First-principles data

Task: estimate the PBE0-D3(BJ) result for gaseous CoCl2(CO) (remark: a ground state's spin is unsure).
Answer: Co-Cl distance (centre to ligand) 2.128 Å, Co-C distance (centre to ligand) 2.037 Å, intrinsic atomic orbital charge on the central Co 1.18 e and Bader charge on the central Co 1.17 e

Q: What does ωB97X-D3(BJ) give for gaseous CoCl3 (name: cobalt trichloride)?
A: The Co-Cl distance (center to ligand) is 2.083 Å and the Cl-Co-Cl angle is 120 degrees.